First-principles data

formula  symmetry  system  method  remark  result
4H-SiC  -  B_Si–B_Si pair, 4H polytype, charge 0, C1 symmetry, local vibrational mode: the 4th highest of 4, mostly of atoms other than the defect's B and B, in a phonon gap  DFT (r2SCAN)  -  kinetic energy fraction of the mode localized on the larger contributor of the 2 C neighbors at 1.64 Å from the defect B 0.35; kinetic energy fraction of the mode localized on the smaller contributor of the 2 C neighbors at 1.64 Å from the defect B 0.27; fraction of the mode's kinetic energy on the defect B atom that is farther from its nearest C 0.07
zinc-blende InP  F-43m  Mg_In–P_In pair, charge +1, Cs symmetry, local vibrational mode: the 10th highest of 12 found about its light atoms, in a phonon gap  DFT (r2SCAN)  further local modes may be missing  fractional contribution of the defect's phosphorus atom to the kinetic energy of the mode 0.03; kinetic energy fraction of the mode localized on the smaller contributor of the 2 P neighbors at 2.50 Å from the defect Mg 0.03; fraction of the mode's kinetic energy on a nearby In atom (3rd largest contribution among 3 such atoms) 0.02; tilt of the defect Mg atom's oscillation direction away from ⟨100⟩ 3 degrees